Simulation summary

Compound, Symmetry, Method, Bulk modulus K [GPa]
Mg14AlCr3O6(CO3)14, R3, DFT-r2SCAN, 119
cubic Be3N2, -, DFT-r2SCAN, 227